DFT results

orthorhombic Ba-Mg-Sn compound BaMg₅Sn₂ (Immm, no. 71) by DFT (r2SCAN) -> ρ 3.77 g/cm3, E_compound − E_competing phases 23 meV per atom, atomization energy per atom 2.47 eV per atom, density of states at the Fermi level 0.23 per eV per atom
monoclinic barium silver selenide (Ba₂Ag₂Se₃) (C2/m, no. 12) by r2SCAN+rVV10 -> ρ 6.21 g/cm3, E_compound − E_competing phases 52 meV per atom, atomization energy per atom 4.08 eV per atom
tetragonal strontium calcium oxide (SrCaO₂) (P4/mmm, no. 123) by DFT (r2SCAN) -> ρ 4.26 g/cm3, E_compound − E_competing phases 55 meV per atom, atomization energy per atom 5.43 eV per atom
gamma-LiBO₂ by rev-vdW-DF2 -> ρ 2.86 g/cm3, E_compound − E_competing phases -31 meV per atom [experimental value: LiBO2 (P21/c): density = 2.18 g/cm³]
rhombohedral scandium indium sulfide (ScIn₃S₆) (R3, no. 146) by r2SCAN+rVV10 -> ρ 4.43 g/cm3, E_compound − E_competing phases 28 meV per atom, atomization energy per atom 4.15 eV per atom
rhombohedral nickel palladium fluoride (NiPdF₆) (R-3, no. 148) by r2SCAN+U -> ρ 4.94 g/cm3, E_compound − E_competing phases -74 meV per atom
orthorhombic Mg-Ni-Rh compound Mg₆NiRh₅ (Immm, no. 71) by DFT (r2SCAN) -> ρ 6.82 g/cm3, E_compound − E_competing phases 6 meV per atom, atomization energy per atom 3.93 eV per atom, density of states at the Fermi level 0.44 per eV per atom
orthorhombic calcium scandium oxide (Ca₂ScO₃) (Immm, no. 71) by vdW-DF-cx -> ρ 3.85 g/cm3, E_compound − E_competing phases 56 meV per atom, density of states at the Fermi level 0.27 per eV per atom
rhombohedral As₈S₃ (R-3m, no. 166) by r2SCAN+rVV10 -> ρ 4.80 g/cm3, E_compound − E_competing phases 59 meV per atom, atomization energy per atom 3.10 eV per atom, density of states at the Fermi level 0.10 per eV per atom
Co3In2O8 (C2/m) by DFT (r2SCAN) -> ρ 6.58 g/cm3, E_compound − E_competing phases 7 meV per atom, atomization energy per atom 4.68 eV per atom, density of states at the Fermi level 0.25 per eV per atom
monazite-type LaAsO₄ by DFT (r2SCAN) -> ρ 5.53 g/cm3, E_compound − E_competing phases -186 meV per atom, atomization energy per atom 5.60 eV per atom
tetragonal scandium zirconium nitride (Sc₄ZrN₄) (I4/m, no. 87) by DFT (r2SCAN) -> ρ 4.67 g/cm3, E_compound − E_competing phases 52 meV per atom, atomization energy per atom 6.44 eV per atom, density of states at the Fermi level 0.27 per eV per atom
hexagonal SrAs₂O₆ (P6₃/mcm, no. 193) by DFT (r2SCAN) -> ρ 4.94 g/cm3, E_compound − E_competing phases -94 meV per atom, atomization energy per atom 4.67 eV per atom
defect chalcopyrite HgGa₂Te₄ by DFT (r2SCAN) -> ρ 6.16 g/cm3, E_compound − E_competing phases -20 meV per atom, atomization energy per atom 2.54 eV per atom [experimental value: density = 6.42 g/cm³ (direct experimental density, not x-ray)]
Y2Co2Zn (Immm) by DFT (r2SCAN) -> ρ 6.44 g/cm3, E_compound − E_competing phases 55 meV per atom, atomization energy per atom 4.01 eV per atom, density of states at the Fermi level 0.56 per eV per atom
monoclinic Ca₂LaSbO₆ (P2₁/c, no. 14) by DFT (r2SCAN) -> ρ 5.18 g/cm3, E_compound − E_competing phases 64 meV per atom, atomization energy per atom 5.62 eV per atom